DFT results

We ran HSE06 on r²SCAN geometries on a Zn atom (bonded to 4 O; 3.20 Å from the defect) at an O vacancy with one H 3.0 Å away (charge -1; as H on metal; the missing O was bonded to 1 In and 2 Zn; the metals nearest to the vacant site are In at 1.5 Å, Zn at 1.7 Å, Zn at 2.6 Å, Ga at 3.1 Å and Zn at 3.1 Å) in amorphous In-Ga-Zn oxide (In:Ga:Zn = 1:1:4) (remark: such values missed their lab check; a learned potential made the glass; metals trap two of the electrons, and in HSE06 such forms are almost never as stable as charge +1) and found that its ⁶⁷Zn NMR quadrupolar coupling parameter C_Q is -25.7 MHz. When a Zn atom (bonded to 4 O; 2.42 Å from the defect) at two interstitial H from a split H2 (charge 0; as one H on metal and a hydroxyl; the metals nearest to either H are Zn at 1.6 Å, Zn at 2.3 Å, Zn at 2.4 Å, Zn at 2.4 Å and Zn at 2.6 Å) in amorphous In-Zn oxide (In:Zn = 1:3) is calculated with LAK on r²SCAN geometries (remark: such values missed their lab check; a learned potential made the glass), the ⁶⁷Zn NMR quadrupolar coupling parameter C_Q is 8.2 MHz.